{"formula": "Zr2AlSi2", "sg": "C2/c", "xc": "GGA-PBEsol", "theoretical energy gap [eV]": 0.00}
{"formula": "RbAlO2", "sg": "I-42d", "xc": "HSE", "theoretical energy gap [eV]": 5.60}